Calculations on Ga3Zr in Pm-3m, no. 221 (substrate: Fe(001)) with r2SCAN yield an in-plane strain for the best simple epitaxial match to the iron (001) substrate of 0.9 %, a strain ε of the best symmetry-retaining coincidence lattice with Fe(001) of 0.9 %, an in-plane strain for the best simple symmetry-conserving match to the iron (001) substrate of 0.9 % and an area of the smallest cell lattice-matched to iron (001) to within 2% of 16 Å².